Simulation summary

Calculations on Sr₂Ni₃Pd₃Sn (space group #1) with DFT (r2SCAN) yield a mean distance from Ni to its 9 nearest neighbours of 2.768 Å.